{"compound": "H-terminated Ge(001)-(2×1) except at the reaction site", "system": "reaction Ge2H6(g) → GeH3* + GeH3* (dissociative adsorption; GeH3 goes to the Ge atom and GeH3 to the P atom) at the two atoms of one dimer (bare Ge and bare P), 2.56 nm² slab cell", "method": "HSE06-D3(BJ)//r²SCAN+rVV10", "remark": "r2SCAN+rVV10 missed its lab check on barriers", "activation barrier (from the adsorbed state) [eV]": 0.71, "transition-state energy (relative to the separated reactants) [eV]": 0.19, "reverse barrier [eV]": 1.03, "overall barrier (largest rise from any state to a later one) [eV]": 0.71}
{"compound": "Si₃N₄(0001) (β phase, NH₂: 6.0 nm⁻², NH: 6.0 nm⁻²)", "system": "O atom (in C4FeO4; bonded to C; one of 4 alike) of the adsorbed product of the step Fe(CO)5 → Fe(CO)4* + CO, coverage 0.67 × 10¹⁴ cm⁻²", "method": "r²SCAN on r²SCAN+rVV10 geometries", "remark": "the product may have lower forms", "Bader charge of O (ground state) [e]": -1.19, "range of the initial-state O 1s shifts over the like atoms (highest less lowest) [eV]": 0.19}